{"compound": "AuPI3", "space_group": "P-1", "method": "r2SCAN+rVV10", "nearest neighbours (P–P) [Å]": 2.18, "nearest neighbours (Au–P) [Å]": 2.36, "nearest neighbours (P–I) [Å]": 2.67, "nearest neighbours (Au–I) [Å]": 2.73, "nearest neighbours (I–I) [Å]": 2.85}
{"compound": "BiGaRh2S6", "space_group": "P21/m", "method": "r²SCAN", "mean Bader basin volume (Bi) [Å³]": 21.9, "mean Bader basin volume (Ga) [Å³]": 12.7, "mean Bader basin volume (Rh) [Å³]": 14.2, "mean Bader basin volume (S) [Å³]": 22.6}